DFT results

- CsLiPuTe3 [Cmcm]: r2SCAN+rVV10 volume 35.9 Å³/atom